Calculated properties

[r2SCAN] La₃PbB (Pm3̄m): mass density = 6.89 g/cm^3, cohesive energy of the solid = 4.59 eV/atom, DOS at E_F = 0.34 per eV per atom
[PBEsol] TiNiP (Pnma): mass density = 6.29 g/cm^3, DOS at E_F = 0.68 per eV per atom